First-principles data

1. ScInAl2O6 [R32, no. 155], R32 chemical order, 100% hetero-pairs: DFT (PBEsol) energy relative to the R3 ordering 4.254 meV/atom
2. GaAl3O6 [R-3], R-3 order with 50% unlike pairs: MACE-MPA-0 (machine-learned potential) energy relative to the R3 ordering 3.217 meV/atom
3. InGa3O6 [R32]: GFN1-xTB (tight binding) energy relative to the R3 ordering 10.81 meV/atom
4. Na2NbSbO6 [R-3, no. 148], R-3 chemical order, 0% hetero-pairs: revTPSS (remark: doubtful: it includes the strain energy of another functional's geometry) energy relative to the R3 ordering -40.45 meV/atom